Cd2Cu2MnTi2 (space group I4/mmm, no. 139)
functional: DFT (r2SCAN)
remark: the magnetic order is undecided
net spin moment: 0.00 μB per atom

K2PtAs2 (space group Cmcm)
functional: r2SCAN+rVV10
net spin moment: 0.00 μB per atom

LaV3O9 (space group C2221)
functional: hybrid DFT (HSE06)
calculated direct band gap: 4.27 eV
calculated band gap with SOC: 4.13 eV

Sc5Ir2Ga5 (space group Immm)
functional: DFT (r2SCAN)
calculated band gap: 0.00 eV

Pd3Zr (space group P63/mmc, no. 194)
functional: DFT (r2SCAN)
G-modulus: 70 GPa
Young's modulus (Y): 186 GPa

As4Ga2SiZn (space group I-42m, no. 121)
functional: DFT (r2SCAN)
crystal density: 5.00 g/cm^3
energy above the lowest-energy combination of other phases: 1 meV/atom
E_coh: 3.28 eV/atom

InAl4P5 (space group Cmc21), (510) surface
functional: DFT (r2SCAN)
E_surf: 0.86 J m-2

CsRbNi18In16Sb4 (space group R3m)
functional: r2SCAN+rVV10
net spin moment: 0.00 μB per atom